formula & system & theory & remark & result \\
\hline
amorphous Si3N4 with 4.3 NH2 and 4.3 NH per nm² & reaction Si(NCO)4 → SiC4N4O4* (in which the surface's Si-N bond parts), 1.16 nm² cell & optB88-vdW//r²SCAN+rVV10 & not checked against measurements; its edge-sharing tetrahedra may be unusually reactive; one patch of a glass that a learned potential made; the reference surface relaxed to a lower form; the slab has a lower form; the surface rearranged as it relaxed & reaction energy before product desorption, relative to the separated reactants -1.91 eV \\
bare TiN(100) & reaction [C12H28NSi]* + Ru(EtCp)2 → EtCp* + [C12H28NSi]Ru(EtCp)* (Ru(EtCp)2 = bis(ethylcyclopentadienyl)ruthenium) at a full inhibitor layer of (dimethylamino)dimethyl(octyl)silane (bound by SiMe2(nOct)(NMe2) → SiC12H28N* + ½ H2; 1.1 per nm²), 1.78 nm² cell & r²SCAN+rVV10 & not checked against measurements; from a constrained structure, not a true saddle; its electronic state is in doubt & activation energy from the adsorbed state 5.50 eV \\
bare W(110) & triisobutylaluminium adsorbed on a full inhibitor layer of aniline (bound by aniline → C6H6N* + ½ H2; 2.7 per nm²), less one molecule per cell,, 1.48 nm² cell, gas at 10 Pa & transition-state theory on rev-vdW-DF2//r²SCAN+rVV10 & not checked against measurements; with estimated vibrations & log10 of the equilibrium site occupancy (fraction of sites) by the intact molecule at 250 °C, neglecting reactions -1.3 \\
amorphous SiO2 with 4.1 OH/nm² & reaction O-[C3H9Si]* + GaMe3 → O-GaMe2* + [C3H9Si]Me (GaMe3 = trimethylgallium) at a full inhibitor layer of (dimethylamino)trimethylsilane (bound by SiMe3(NMe2) + H* → SiC3H9* + C2H7N; 2.8 per nm²), less one molecule per cell,, 1.45 nm² surface unit cell & r²SCAN+rVV10 & one patch of a glass that a learned potential made; the slab has a lower form & Bader charge of the reacting O atom at the transition state -1.59 e; Bader charge of the reacting Si atom at the transition state 2.82 e; Bader charge of the reacting Ga atom at the transition state 1.44 e; Bader charge of the reacting C atom at the transition state -0.55 e \\
bare Cu(111) & reaction HfCp(NMe2)3 → C11H22HfN3* + H* (by C-H scission; HfCp(NMe2)3 = (cyclopentadienyl)tris(dimethylamido)hafnium) at a full inhibitor layer of isopropanol (bound by iPrOH → C3H7O* + ½ H2; 3.4 per nm²), 1.48 nm² cell, gas at 10 Pa & transition-state theory on rev-vdW-DF2//r²SCAN+rVV10 & not checked against measurements; a product has no bond to the surface, and might desorb; assumes that the H is carried off; the inhibitors move aside, over an unknown barrier; with estimated vibrations & log10(r_net / s⁻¹) per site at 150 °C, competing reactions neglected -9.8; log10(r_net / s⁻¹) per site at 250 °C, competing reactions neglected -8.5; log10(r_net / s⁻¹) per site at 350 °C, competing reactions neglected -7.5 \\
(0001)-oriented hexagonal La2O3 with a hydroxyl-terminated surface carrying 10.0 OH sites per nm² & reaction O-H* + MoO2Cl2 → O-MoOCl2(OH)*, cell footprint 1.20 nm², gas pressure set to 10 Pa & transition-state theory on r²SCAN+rVV10 & this method missed its lab check on sticking probabilities; a higher saddle may lie on the way; includes a surface proton's move; other bonds change too; the saddle may be that of another motion; the slab has a lower form; the surface has many forms, and lower ones may exist; with estimated vibrations & log10(A / s⁻¹) for the reaction from the adsorbed state at 250 °C 13.5; base-10 logarithm of the unimolecular rate constant from the adsorbed state in s⁻¹ at 250 °C 4.4 \\
bare Mo(110) & reaction [C6H13S]* + MoCl5 → Cl* + [C6H13S]MoCl4* at a full inhibitor layer of hexanethiol (bound by HexSH → C6H13S* + ½ H2; 5.9 per nm²), less one molecule per cell,, 1.54 nm² cell & rev-vdW-DF2//r²SCAN+rVV10 & not checked against measurements; the reference layer relaxed to a lower form; the top may be a constrained point on the way into the layer & transition-state energy referenced to the reactants at infinite separation -0.28 eV \\
amorphous Al2O3 with no terminating surface groups & reaction Ru(tmm)(CO)3 → Ru(tmm)(CO)2* + CO (Ru(tmm)(CO)3 = tricarbonyl(trimethylenemethane)ruthenium), 1.11 nm² surface unit cell & ωB97M-V//r²SCAN+rVV10 & r2SCAN+rVV10 missed its lab check on barriers; one patch of a glass that a learned potential made; the adsorbed molecule has a nearly broken bond & activation energy from the adsorbed state 1.19 eV \\
bare Ru(0001) slab & bis(ethylcyclopentadienyl)ruthenium adsorbed on a full inhibitor layer of benzoic acid (bound by PhCOOH → C7H5O2* + ½ H2; 1.9 per nm²), less one molecule per cell,, 1.57 nm² surface unit cell & transition-state theory on rev-vdW-DF2//r²SCAN+rVV10 & not checked against measurements; the inhibitors move aside, over an unknown barrier; with estimated vibrations & Ea(molecular desorption, 250 °C) in the Arrhenius rate law 2.38 eV; log10 k_des (k_des in s⁻¹) for desorption of the intact molecule at 150 °C -9.9; log10 k_des (k_des in s⁻¹) for desorption of the intact molecule at 250 °C -4.5; log10 k_des (k_des in s⁻¹) for desorption of the intact molecule at 350 °C -0.8 \\
amorphous HfO2 with 6.7 OH/nm² & reaction C4H11O3Si* + H* → Si(nBu)(OH)3 at a full inhibitor layer of butyltrihydroxysilane (bound by Si(nBu)(OH)3 + OH* → SiC4H11O3* + H2O; 4.2 per nm²), 1.19 nm² surface unit cell & optB88-vdW//r²SCAN+rVV10 & r2SCAN+rVV10 missed its lab check on layers' densities and losses; one patch of a glass that a learned potential made; the reference surface relaxed to a lower form & barrier height 0.81 eV; reaction energy ΔE, products in the adsorbed state 0.22 eV; ΔE_rxn to the separated products 2.51 eV; reaction energy for desorption of the gaseous product 2.28 eV \\
bare NiSi(010) surface, indexed in Pnma with b as the shortest axis & reaction Hf(NMe2)4 → Hf(NMe2)3* + NMe2* (Hf(NMe2)4 = tetrakis(dimethylamido)hafnium) at a full inhibitor layer of butanethiol (bound by BuSH → C4H9S* + H*; 4.4 per nm²), less one molecule per cell,, 1.13 nm² surface unit cell & optB88-vdW//r²SCAN+rVV10 & not checked against measurements; crowded by its periodic images; from a constrained structure, not a true saddle; the reference layer relaxed to a lower form; the slab has a lower form & activation energy from the adsorbed state 3.64 eV \\
bare Mo(110) versus amorphous Si2N2O with 1.7 NH2, 3.4 OH and 3.4 NH per nm² & initial uptake of bis(ethylbenzene)molybdenum with no inhibitor, precursor at 10 Pa & transition-state theory on rev-vdW-DF2//r²SCAN+rVV10 (no better than guessing on published processes) & this method missed its lab check on sticking probabilities; first steps on ideal surfaces, not a film's selectivity; one patch of a glass that a learned potential made; the limits are for a further step that takes 1 s or no time; the slab has a lower form; this approach missed its lab check on selectivity; uptake on Mo(110) may be too high; uptake on Si2N2O is rough & lower limit of log_10[R_uptake(Mo(110))/R_uptake(Si2N2O)] at 150 °C 13.1; lower limit of log_10[R_uptake(Mo(110))/R_uptake(Si2N2O)] at 250 °C 11.8; lower limit of log_10[R_uptake(Mo(110))/R_uptake(Si2N2O)] at 350 °C 10.9; orders of magnitude by which uptake on Mo(110) is faster than on Si2N2O at 150 °C, upper limit 19.6; orders of magnitude by which uptake on Mo(110) is faster than on Si2N2O at 250 °C, upper limit 19.5; orders of magnitude by which uptake on Mo(110) is faster than on Si2N2O at 350 °C, upper limit 19.4 \\